Calculated properties

| compound | symmetry | case | method | remark | result |
|---|---|---|---|---|---|
| LaThSc2Bi2Sb2 | R-3m | - | r2SCAN | - | modulus of elasticity in shear 35 GPa; elastic modulus 89 GPa |
| HgSe4 | P3121, trigonal | - | r2SCAN+rVV10 | - | E_f -0.08 eV per atom |
| AlGe2Si2As | P3m1 | (01-14) surface | r2SCAN | may be polar | surface energy σ 1.19 J m-2 |
| RbCrTiV2O8 | Cm, monoclinic | - | r2SCAN+U | - | modulus of elasticity in shear 64 GPa; elastic modulus 169 GPa |
| SrC3Br | P21/m, monoclinic | - | r2SCAN | - | bulk modulus K 76 GPa |
| Be6Si4CO12 | I-43m, cubic | - | r2SCAN | - | lowest optic-mode frequency ω_opt,min 204 cm⁻¹; width of the negative-permittivity region between 770 and 1250 cm⁻¹ 246 cm⁻¹ |
| Y3ScO6 | R-3, rhombohedral | - | HSE06 | - | magnetization M 0.00 μ_B/atom |
| Sr2Br3F13 | P-1, triclinic | - | PBE0, of the electrons alone, at long wavelengths | - | optical anisotropy Δn 0.203; n 1.435 |